First-principles data

| Formula | Space group | System | Method | Remark | ¹⁷O HFC principal value A_ii (lowest in magnitude) [MHz] | ¹⁷O A-tensor eigenvalue of intermediate magnitude [MHz] | Largest-magnitude principal value of the ¹⁷O hyperfine tensor [MHz] | Core-polarisation term of the isotropic ¹⁷O HFCC [MHz] |
|---|---|---|---|---|---|---|---|---|
| sapphire (Al2O3) | - | defect pair of a vacancy on the O sublattice and Ca substituting for Al, charge 0, spin 1/2, about C1 symmetry, nucleus: O with 4 Al at 1.87 to 1.98 Å, 3.28 Å from the atom with the most spin | HSE06 hybrid DFT | - | -31.7 | -31.8 | -50.8 | 4.42 |
| hexagonal La2O3 | - | defect pair of a vacancy on the O sublattice and Zr substituting for La, charge 0, spin 1/2, on the O site with 4 La at a mean 2.39 Å, about Cs symmetry, nucleus: O with 1 Zr at 2.06 Å and 3 La at 2.37 to 2.46 Å, 2.06 Å from the atom with the most spin, mean of 2 alike | HSE06 hybrid DFT | this charge is never the stable one | 2.12 | 2.32 | -9.97 | 2.75 |
| monoclinic ZrO2 | P21/c | Tc on Zr's site, charge +1, spin 1, about C1 symmetry, nucleus: O with 1 Tc at 1.97 Å and 2 Zr at 2.13 to 2.17 Å, 1.97 Å from the atom with the most spin | HSE06 hybrid DFT | - | -0.35 | 8.82 | -14.8 | 6.28 |